Calculated properties

Calculations on the (11-20) surface of ScInO [R-3m] (10.3 Å film) with r2SCAN yield a surface energy per unit area of 0.93 J/m^2.

With BEEF-vdW, we obtain for a (0001)-oriented Cu3Si surface [P63/mmc] (6.1-Å-thick slab) (remark: doubtful: it includes the strain energy of another functional's geometry) a surface energy per unit area of 1.06 J/m^2.

With r2SCAN, we obtain for a (11-20)-oriented Ti2Cr2C3N surface [R-3m] (5.9-Å-thick slab) a surface energy per unit area of 2.75 J/m^2.

With HSE06, we obtain for a (110)-oriented RbCl2F surface [P4/mmm] (8.4-Å-thick slab) a surface energy per unit area of 0.09 J/m^2.

With PET-OMat-S (machine-learned potential), we obtain for the (010) surface of LaAu3Ge [Cm] (13.0 Å film) a surface energy per unit area of 0.80 J/m^2.

With HSE06, we obtain for a (11-20)-oriented TlAsF6 surface [R-3] (11.3-Å-thick slab) a surface energy per unit area of 0.06 J/m^2.

With HSE06, we obtain for a (11-20)-oriented ZrNbCGe surface [P-3m1] (4.9-Å-thick slab) (remark: doubtful: it includes the strain energy of another functional's geometry) a surface energy per unit area of 2.30 J/m^2.

With r2SCAN, we obtain for a (101)-oriented Y2NiAl4Si2 surface [I4/mmm] (8.0-Å-thick slab) a surface energy per unit area of 1.44 J/m^2.

Calculations on a (100)-oriented eta-AuSn4 surface [Ccce] (13.1-Å-thick slab) with HSE06 (remark: doubtful: it includes the strain energy of another functional's geometry) yield a surface energy per unit area of 0.59 J/m^2.

With r2SCAN, we obtain for a (10-10)-oriented Li2TlAsI6 surface [R-3] (8.3-Å-thick slab) a surface energy per unit area of 0.10 J/m^2.

With r²SCAN+rVV10, we obtain for a (11-20)-oriented CsScMnBr6 surface [P312] (3.4-Å-thick slab) (remark: doubtful: it includes the strain energy of another functional's geometry) a surface energy per unit area of 0.19 J/m^2.

With optB88-vdW, we obtain for a (0001)-oriented AuAl surface [P63/mcm] (4.8-Å-thick slab) (remark: doubtful: it includes the strain energy of another functional's geometry) a surface energy per unit area of 0.91 J/m^2.

With HSE06, we obtain for a (100)-oriented Ir5Rh4 surface [I4/mmm] (4.0-Å-thick slab) (remark: doubtful: it includes the strain energy of another functional's geometry) a surface energy per unit area of 2.71 J/m^2.

With PBEsol, we obtain for a (100)-oriented MgGa2SiAs4 surface [I-42m] (11.5-Å-thick slab) a surface energy per unit area of 1.16 J/m^2.

Calculations on the (110) surface of Sc2HfGa [P4/mmm] (9.0 Å film) with PBEsol yield a surface energy per unit area of 1.45 J/m^2.

Calculations on a (110)-oriented Mg3La4Co2 surface [P2/m] (6.6-Å-thick slab) with HSE03 (remark: doubtful: it includes the strain energy of another functional's geometry) yield a surface energy per unit area of 0.89 J/m^2.

Calculations on a (100)-oriented Pd2Ni surface [I4/mmm] (6.8-Å-thick slab) with optB88-vdW (remark: doubtful: it includes the strain energy of another functional's geometry) yield a surface energy per unit area of 2.05 J/m^2.

Calculations on a (110)-oriented K2MnHgCl6 surface [P-1] (14.4-Å-thick slab) with PBEsol (remark: not the ground state) yield a surface energy per unit area of 0.06 J/m^2.

With LDA, we obtain for the (100) surface of SrAg2Te2 [I4/mmm] (4.2 Å film) a surface energy per unit area of 0.62 J/m^2.

With HSE06, we obtain for the (001) surface of barite (BaSO4) (10.7-Å-thick slab) a surface energy per unit area of 0.34 J/m^2.

With rMS-RPBEl, we obtain for a (001)-oriented CaPtSi surface [P213] (6.3-Å-thick slab) (remark: doubtful: it includes the strain energy of another functional's geometry) a surface energy per unit area of 1.24 J/m^2.

Calculations on a (010)-oriented Fe5PtPdNi3 surface [Amm2] (3.6-Å-thick slab) with r2SCAN (remark: doubtful: it includes the strain energy of another functional's geometry) yield a surface energy per unit area of 2.24 J/m^2.

Calculations on a (001)-oriented V3WCr surface [C2/m] (17.5-Å-thick slab) with r2SCAN yield a surface energy per unit area of 3.12 J/m^2.

With PBEsol, we obtain for the (110) surface of MnRh2Ga [Fm-3m] (10.6 Å film) a surface energy per unit area of 2.15 J/m^2.

Calculations on a (10-10)-oriented ThNF surface [R-3m] (6.9-Å-thick slab) with r²SCAN+SOC yield a surface energy per unit area of 1.55 J/m^2.

Calculations on a (10-10)-oriented MgSc2B6 surface [P6/mmm] (9.3-Å-thick slab) with HSE06 (remark: doubtful: it includes the strain energy of another functional's geometry) yield a surface energy per unit area of 3.13 J/m^2.

With SevenNet-l3i5 (machine-learned potential), we obtain for a (010)-oriented TiCo surface [Pnma] (10.2-Å-thick slab) a surface energy per unit area of 1.65 J/m^2.

With bond-order (force field), we obtain for the (010) surface of ZnTe [Pmmn] (6.6 Å film) a surface energy per unit area of 0.38 J/m^2. When ZnTe (F-43m) is measured, the surface energy is 0.56 J/m² ((110) face, fracture energy, fracture experiments).

With PET-OMat-S (machine-learned potential), we obtain for the (010) surface of Y3RhNi [P21/m] (3.9 Å film) a surface energy per unit area of 0.88 J/m^2.

With r2SCAN, we obtain for a (100)-oriented Y6BS5 surface [C2/m] (9.4-Å-thick slab) a surface energy per unit area of 1.34 J/m^2.

With optB88-vdW, we obtain for a (101)-oriented WPtAu surface [P4/nmm] (8.1-Å-thick slab) (remark: doubtful: it includes the strain energy of another functional's geometry) a surface energy per unit area of 1.97 J/m^2.

With HISS, we obtain for a (101)-oriented ZrCd surface [P4/nmm] (8.7-Å-thick slab) (remark: doubtful: it includes the strain energy of another functional's geometry) a surface energy per unit area of 1.48 J/m^2.